Calculated properties

Task: estimate the r²SCAN result for molybdenum on the Ru sublattice at the Σ3 (112)[1-10] symmetric tilt grain boundary in RuAl with the CsCl structure (4.59 solute atoms per nm²) (remark: the solute changed the boundary's structure).
Answer: shortest Mo-Ru distance 2.40 Å, shortest Mo-Al distance 2.58 Å, Bader charge of the Mo solute -0.20 e and expansion normal to the boundary, relative to the clean one 0.09 Å